Simulation summary

elementary step RuO(OH)* + H* → RuO* + H2O* on Ru(10-15) by RPBE//rev-vdW-DF2 → activation barrier from the separately adsorbed reactants 1.55 eV
reaction Mo(PhEt)2* + O* → Mo(cyclo[C(CHCH3)CHCHCHCHCH])(PhEt)* + OH* on Mo(110), PhEt: ethylbenzene by r²SCAN+rVV10//rev-vdW-DF2 (remark: the same calculation in rev-vdW-DF2 missed its lab check) → activation barrier from the separately adsorbed reactants 1.37 eV
the reaction Rh(C2H4)2(Cp)* + O* → Rh(cyclo[CCHCHCHCH])(C2H4)2* + OH* on Rh(111) precovered with 5.1 O per nm², 1.57 nm² cell by r²SCAN+rVV10//rev-vdW-DF2 (remark: the same calculation in rev-vdW-DF2 missed its lab check on clean surfaces' barriers; the slab's lower magnetic state isn't used) → activation barrier from the separately adsorbed reactants 1.11 eV
reaction Ir(chd)* + O* → Ir* + cyclo[CH(O)CHCH2CH2CHCH]* on Ir(111), chd: 1,3-cyclohexadiene by r²SCAN+rVV10//rev-vdW-DF2 (remark: the same calculation in rev-vdW-DF2 missed its lab check; the saddle is only one stage's, and another may be higher; a much lower path may exist; DFT didn't follow the whole path) → activation barrier from the separately adsorbed reactants 2.28 eV
the reaction W((CH3)3CN)2(N(CH3)2)2* + O* → W(CH3C(CH2)(CH3)N)((CH3)3CN)(N(CH3)2)2* + OH* on W(110) by optB88-vdW//rev-vdW-DF2 (remark: the same calculation in rev-vdW-DF2 missed its lab check) → activation barrier from the separately adsorbed reactants 1.59 eV
elementary step C2H5* + O* → CH3CH* + OH* on Co(0001) by RPBE//rev-vdW-DF2 → activation barrier from the separately adsorbed reactants 1.10 eV